monoclinic Mg2Zn4Se4TeS [Cm] by DFT-r2SCAN -> cell volume per atom 24.3 Å³/atom
CaNiPb [P4/nmm] by PET-OMat-S (machine-learned potential) -> C11 88.34 GPa, C12 18.01 GPa, C13 30.97 GPa, C33 77.06 GPa, C44 -6.55 GPa
ReB2-type RuB2, uniaxial strain ∥ [0001]: +2%, transverse dimensions constant by DFT-r2SCAN -> E_strained − E_unstrained 9.190 meV per atom, uniaxial tensile stress (negative in compression) 16.26 GPa
orthorhombic NiRhMo2 [Pmmm] by DFT-HSE06 (remark: doubtful: it includes the strain energy of another functional's geometry) -> formation energy per atom -0.03 eV per atom
ScAl5N6 [P31m] by PET-OMAD-S+D3(BJ) (machine-learned potential) -> isotropic shear modulus μ (Hill approximation) 95.88 GPa, Hill Young's modulus EH 246.9 GPa, C11 339.2 GPa, C12 150.1 GPa, C13 123.5 GPa, C33 281.6 GPa
rhombohedral Ge3Si7 [R3m], -0.75% biaxial strain parallel to (0001) by DFT-HSE06 -> lowest optical phonon frequency at Γ (imaginary shown as negative) 66.19 cm⁻¹
hexagonal Ca2NI [P63/mmc], +1% biaxial strain parallel to (10-10) by mBEEF -> cell volume per atom 23.8 Å³/atom
trigonal WZrS2Te2 [P3m1] by MS-PBEl -> calculated bandgap 0.00 eV
Fr2ZnF5 [P4/mmm], -2% uniaxial strain along [110] by r2SCAN+SOC -> cell volume per atom 22.4 Å³/atom
CsSrInBr6 [P312] by DFT-HSE06 -> calculated bandgap 4.09 eV
tetragonal Ba4PTe2I [I4/mmm] by DFT-r2SCAN -> electron band mass 0.37 m_0
In7AlN8 [P3m1] by DFT-HSE06 -> calculated bandgap 0.94 eV
triclinic CaBaP2As2 [P-1] by MACE-MPA-0 (machine-learned potential) -> aggregate shear-wave velocity VS 2.043 km/s, Debye characteristic temperature from elastic data 231.1 K
hexagonal RhSrAs [P63/mmc] by GAM (remark: without LO-TO splitting) -> maximum zone-center phonon frequency (no LO-TO splitting) 196 cm⁻¹
orthorhombic Mo2VNbSe8 [Pmm2] by r2SCAN+D3(BJ) (remark: without LO-TO splitting) -> maximum zone-center phonon frequency (no LO-TO splitting) 343 cm⁻¹
trigonal RhPCl2 [P3m1] by r2SCAN+D3(BJ) -> cell volume per atom 19.7 Å³/atom
trigonal W2GaAlY2O12 [P-3] by DFT-PBEsol -> isotropic shear modulus μ (Hill approximation) 70.75 GPa, Hill Young's modulus EH 172.7 GPa, C11 239.3 GPa, C12 78.17 GPa, C13 42.26 GPa
tetragonal Cu3Au4 [I4/mmm] by SevenNet-l3i5 (machine-learned potential) -> cell volume per atom 15.5 Å³/atom
8H-ZnS, -1.2% biaxial strain parallel to (10-10) by DFT-r2SCAN -> lowest optical phonon frequency at Γ (imaginary shown as negative) 33.27 cm⁻¹
monoclinic CdAg2GeSe2Te2 [C2], uniaxial strain ∥ [010]: +1%, transverse dimensions constant by M06-SX -> calculated direct gap Eg,dir 0.833 eV
tetragonal Al2GaAs2P [I-4m2] by DFT-PBEsol -> static dielectric constant ε0 12.3
tetragonal Mg3SeTe2 [I-4m2] by DFT-PBEsol -> formation energy per atom -0.94 eV per atom
tetragonal ZnMg2O3 [P4/nmm] by LAK -> calculated direct gap Eg,dir 4.227 eV
rhombohedral SnCu3Ca2 [R-3m] by vdW-DF3-opt1 -> D(E) averaged from about 0.2 eV below to about 0.2 eV above EF 0.464 states/eV per atom
SnSi2 [Imma], -0.75% biaxial strain in the (001) plane by DFT-r2SCAN -> a 4.025 Å, length of lattice vector b 12.25 Å, unit-cell parameter c 5.859 Å, mass per unit volume 4.021 g/cm^3, mean distance to the closest neighbouring atom 2.430 Å, minimum distance from Sn to its nearest neighbors 2.588 Å
triclinic LiSe [P-1] by WC -> cell volume per atom 20.8 Å³/atom
Cs2SrMg2S4 [C2/m] by DFT-PBEsol -> isotropic shear modulus μ (Hill approximation) 16.16 GPa, Hill Young's modulus EH 40.37 GPa, Poisson's ratio (Hill) 0.249, speed of sound (longitudinal, polycrystalline) 3.772 km/s, aggregate shear-wave velocity VS 2.181 km/s
monoclinic CuF3 [C2/m], -1.6% biaxial strain parallel to (001) by revM06 -> largest on-site spin moment 1.255 μB
orthorhombic Si7C [Amm2], -2% biaxial strain parallel to (010) by DFT-HSE06 -> D(E) averaged from about 0.2 eV below to about 0.2 eV above EF 0.053 states/eV per atom
Sr2CaO3 [P-3m1] by SOGGA -> electron band mass 0.51 m_0
cubic Si [Ia-3], +0.5% biaxial strain parallel to (111) by HSEsol -> E_strained − E_unstrained 0.537 meV per atom, mean biaxial stress (tension positive) 1.035 GPa
trigonal Al2ZrSrBa2O9 [P-3m1] by DFT-PBEsol -> D(E) averaged from about 0.4 eV below to about 0.4 eV above EF 0.680 states/eV per atom, isotropic shear modulus μ (Hill approximation) 80.53 GPa, Hill Young's modulus EH 205.7 GPa, C11 265.4 GPa, C12 100.5 GPa, C13 97.30 GPa